Computed values

Calculations on a neutral Ge atom on Si's site in clean Si(001)-2×1, calculated in a cell of four dimers (1.18 nm² cell) with r²SCAN+rVV10 (remark: this method missed its lab check) yield a segregation energy from the ninth atomic layer to the top atomic layer (negative if favourable) of -0.34 eV, a segregation energy from the ninth atomic layer to the second atomic layer (negative if favourable) of -0.02 eV, a segregation energy from the ninth atomic layer to the third atomic layer (between the dimer rows) (negative if favourable) of -0.04 eV, a segregation energy from the ninth atomic layer to the third atomic layer (under a dimer row) (negative if favourable) of 0.03 eV, a segregation energy from the ninth atomic layer to the fourth atomic layer (between the dimer rows) (negative if favourable) of -0.04 eV and a segregation energy from the ninth atomic layer to the fourth atomic layer (under a dimer row) (negative if favourable) of 0.02 eV.